NbB₄ (space group P6₃/mmc) by DFT (LDA) -> average volume per atom 9 Å^3/atom